Calculated properties

Q: What does rev-vdW-DF2 give for Ni(CH2CHCH2)(CH2CHCH) on the Ni/Si-terminated NiSi(010) surface (b < a < c setting)?
A: The q_Bader(ads) is -1.81 e, the Δφ on adsorption at 1.16 nm² per adsorbate is -0.77 eV and the ω_max of the adsorbate (harmonic) is 3089 cm⁻¹.